Y2MnNi4P3 in P-4m2, #115, Fe_{Mn}, 1/4 substitution by DFT (PBEsol) => substitution energy -0.15 eV
SrCa7 in Fm-3m, #225, Y_{Sr}, 1/4 substitution by r²SCAN+SOC => substitution energy 0.35 eV
1T-HfSe2 in P-3m1, S substituting for Se, 1 in 18 by r²SCAN+D3(BJ) => substitution energy -0.49 eV
Lu2SiO5 in P21/c, #14, S_{O} (site 2 of 5), 1/20 substitution by DFT (PBEsol) => substitution energy 3.48 eV
Rh2CoAl4 in P4/mmm, #123, Ag_{Rh} (site 1 of 2), 1/8 substitution by DFT (PBEsol) => substitution energy 2.41 eV
In2Ga4As5Sb in C2, #5, Te_{As} (site 1 of 3), 1/10 substitution by r²SCAN+rVV10+SOC (remark: doubtful: it includes the strain energy of another functional's geometry) => substitution energy 0.76 eV
Sc4SbS2 in P21/m, #11, Se_{S}, 1/8 substitution by DFT (PBEsol) => substitution energy 0.87 eV
LiZr3 in I4/mmm, #139, Hf_{Li}, 1/8 substitution by vdW-DF3-opt1 (remark: doubtful: it includes the strain energy of another functional's geometry) => substitution energy -0.53 eV
NbV4B6 in Cmmm, Fe substituting for V (site 2 of 2), 1 in 16 by MACE-MPA-0 (machine-learned potential) => substitution energy 1.42 eV
Mg2Pb5S5Se2 in Cm, #8, Cl_{S} (site 5 of 5), 1/15 substitution by DFT (r2SCAN) => substitution energy -0.26 eV
PtNi2Al3 in P4/mmm, #123, Ga_{Al} (14-fold site), 1/12 substitution by DFT (r2SCAN) => substitution energy 0.64 eV
MgZn4 in C2/m, #12, Al_{Zn} (site 1 of 2), 1/24 substitution by DFT (PBEsol) (remark: doubtful) => substitution energy -0.01 eV
Fe2Al3Si in Fd-3m, #227, As_{Al}, 1/12 substitution by DFT (PBEsol) => substitution energy 1.13 eV
MnFe2Si in Fm-3m, #225, Au_{Fe}, 1/16 substitution by DFT (PBEsol) => substitution energy 2.19 eV
BaZnP2O7 in P-1, #2, Rb_{Ba}, 1/4 substitution by MACE-MPA-0 (machine-learned potential) => substitution energy 3.86 eV
La5Sn3I in P63/mcm, #193, Te_{I}, 1/4 substitution by hybrid DFT (HSE06) => substitution energy -0.69 eV